tetragonal vanadium tungsten silicide VW$_{2}$Si$_{6}$ in I4/mmm, (110) facet, film thickness 6.7 Å
functional: vdW-DF3-opt1
remark: doubtful: it includes the strain energy of another functional's geometry
surface energy per unit area: 2.49 J/m2

orthorhombic Mn-Ni compound MnNi$_{5}$ in Cmmm, (100) facet, film thickness 5.2 Å
functional: vdW-DF2
remark: doubtful: it includes the strain energy of another functional's geometry
surface energy per unit area: 1.73 J/m2